Calculations on the reaction N-ZrCl2(NH2)* + NH3 → N-ZrCl(NH2)2* + HCl (co-reactant's ligand exchange; following N-H* + ZrCl4 → N-ZrCl3* + HCl and then N-ZrCl3* + NH3 → N-ZrCl2(NH2)* + HCl; the grafted Zr is bonded to one N and three NH2 of the surface) on β-Si3N4(0001) slab with 6.0 NH2 and 6.0 NH surface sites per nm² (periodic cell with a 1.50 nm² cross section) with r²SCAN+rVV10 yield a change in the cell's outward dipole (after the step, with any gaseous product gone, from the surface before the step) of 0.30 e Å.